DFT results

Formula & Space group & System & Theory & Density of states within about 0.4 eV of the Fermi level [states/eV per atom] & Spin polarisation near the Fermi level [%] & Largest spin moment on one atom [μB] \\
\hline
V$_6$ON$_5$ & I4/mmm, tetragonal & using the Nb$_6$ON$_5$ cell parameters & hybrid DFT (HSE06) & 0.153 & 89.49 & 1.836 \\